r²SCAN+D3(BJ)-ATM+SOC run on NbGe2 (I4/mmm) finished: density of states within about 0.2 eV of the Fermi level = 0.289 states/eV per atom, mean Fermi velocity = 7.381 10⁵ m/s
GGA-PBEsol run on Sc3PtMn2 (P4/mmm) finished: formation energy = -0.3 eV per atom